First-principles data

Fe₂Ti₄As₃ (Amm2) / HSE06 hybrid DFT / calculated bandgap energy: 0.00 eV
Hf3S2SeTe3 (Cm), neutral Te vacancy (site 3 of 3), 27-atom cell / r2SCAN meta-GGA / density of states N(E) averaged over approximately E_F ± 0.4 eV: 0.358 states/eV per atom
InZn₂Y₈(110) surface (C2/m), film thickness 4.8 Å / PET-OMAD-S (machine-learned potential) / surface energy per unit area: 0.99 J/m²
SnNi, (11-20)-oriented slab, thickness ≈ 14 Å, Ge substituted for the outermost Sn / GGA-PBEsol / WF: 4.60 eV